DFT results

HfTiS2Se2, sheet / HSE06 hybrid DFT / ionization potential: 6.0 eV